Simulation summary

| compound | symmetry | theory | calculated G₀W₀ quasiparticle gap (excitonic effects neglected) [eV] |
|---|---|---|---|
| tetragonal BiAsO4 | I4_1/amd | G0W0@r²SCAN, before the exciton | 5.58 |
| TlBiO2 | P2/c | G0W0@r²SCAN, before the exciton | 2.02 |
| double perovskite Cs2LiLuCl6 | - | G0W0@r²SCAN, before the exciton | 8.52 |
| KYO2 | R-3m | G0W0@r²SCAN, before the exciton | 6.51 |